Calculated properties

amorphous gallium zinc oxide with an atomic Ga:Zn ratio of 2:1, O atom (bonded to 2 Ga and 1 Zn; 3.00 Å from the defect) at interstitial H (charge -1; as H on metal; nearest metals Ga at 1.6 Å, Zn at 2.1 Å, Ga at 2.3 Å, Ga at 2.9 Å and Ga at 3.1 Å) by r²SCAN (remark: not checked against measurements; a learned potential made the glass; usually not the lowest form at this charge; includes a lasting rearrangement of the glass; without the cell's charged background, about 0.2 eV higher per unit of positive charge; with the core hole its sign may differ) => initial-state O 1s binding-energy shift (relative to its element's mean in the defect-free film) -0.12 eV, initial-state O 1s binding-energy shift (relative to the same atom without the defect) 0.04 eV
tetragonal TaP in I41md, No. 109, freestanding 0.57 nm thick membrane with (001) surface orientation, made, asymmetric slab of 4 atomic layers, ordered O adlayer (9 atoms/nm²) on the Ta-terminated top surface, 300 K, transport along the higher-conductivity in-plane <100> direction by RPBE on rescaled r²SCAN geometries (remark: not checked against measurements) => ballistic conductance per width (Fermi level shifted by -0.2 eV) 3.17 G₀/nm, ballistic conductance per width (Fermi level shifted by -0.1 eV) 3.71 G₀/nm, ballistic conductance per width (Fermi level shifted by +0.1 eV) 4.19 G₀/nm, ballistic conductance per width (Fermi level shifted by +0.2 eV) 4.19 G₀/nm
cubic ordered In0.25Al0.75P in P-43m, No. 215, Sn replacing P (SnP), atomically ordered alloy by r²SCAN (remark: this charge state isn't settled) => distance from the Sn atom to its nearest neighbour, Al (charge +2) 2.63 Å, displacement of the Sn atom from the lattice site (charge +2) 0.32 Å, distance from the Sn atom to its nearest neighbour, Al (charge +1) 2.58 Å, displacement of the Sn atom from the lattice site (charge +1) 0.21 Å
reactant-complex minimum on the gas-phase potential energy surface for the oxidative addition RuCl2(CO)2 + HI → RuHCl2I(CO)2, S = 0 by PW6B95-D3(BJ)//ωB97X-D3(BJ) (remark: not checked against measurements) => enthalpy at 298 K relative to the separated reactants -66.3 kJ/mol
monoclinic HfO2 in P21/c, No. 14, C-Ba pair (CO–BaHf), charge +1, spin 1/2, on the O site with 3 Hf at a mean 2.08 Å, about C1 symmetry, nucleus: Ba with 8 O at 2.37 to 3.33 Å, part of the defect, 3.08 Å from the atom with the most spin by DD-PBE0 on HSE06 geometries (remark: this charge is never the stable one; the isotropic part lacks core polarization) => isotropic ¹³⁷Ba hyperfine coupling a 11.9 MHz, axial ¹³⁷Ba hyperfine coupling b (A∥ = a + 2b) 5.97 MHz
amorphous indium zinc oxide with an atomic In:Zn ratio of 2:1, O atom (bonded to 3 In and 1 Zn; 3.68 Å from the defect) at an O vacancy with one H 2.5 Å away (charge -1; as H on metal; the missing O was bonded to 4 In; the metals nearest to the vacant site are In at 1.6 Å, In at 1.9 Å, In at 2.4 Å, In at 2.6 Å and Zn at 3.6 Å) by r²SCAN (remark: such values missed their lab check; a learned potential made the glass; it may ionize in a larger cell; metals trap two of the electrons, and in HSE06 such forms are almost never as stable as charge +1) => quadrupole coupling C_Q of ¹⁷O 2.00 MHz, field-gradient asymmetry η 0.27
free-standing SnO2(110) thin film (rutile, P42/mnm, 2 cation layers), bare surfaces by r²SCAN+rVV10 (remark: not checked against measurements) => spacing between cation layers 1 and 2 (counted from the surface, mean of both faces) 3.447 Å
hydroxylated wurtzite ZnO(0001) surface with 5.6 OH per nm² in bridge sites, surface Zn atom (bonded to 3 O; 1.5 Å below the adsorbate-free surface's top heavy atom) beside intact adsorbed MoF6, coverage 0.92 × 10¹⁴ cm⁻² by HSE06 ΔSCF on r²SCAN+rVV10 geometries (remark: its lab check passed, but had no case like this; the slab has an unscreened polarization field; partly dissociated, with a bond stretched by over 18%; the slab's own field lowers the top's lines by roughly 0.2 eV against the substrate's; a bond of the surface opens) => core-level Zn 2p3/2 binding-energy shift (relative to the substrate's own line) 1.18 eV